Computed values

Formula & Case & Functional & Remark & Shortest adsorbate-surface O(ads)···H(surf) contact (non-bonded) [Å] & Largest Δd(O-O) on adsorption [Å] \\
\hline
O$_3$ adsorbed on H-terminated diamond(111) (one H per surface C) & molecular adsorption, coverage 1.14 nm⁻² & r2SCAN+rVV10 & the gap nearly closes, so it's sensitive to the cell and method & 2.33 & 0.038 \\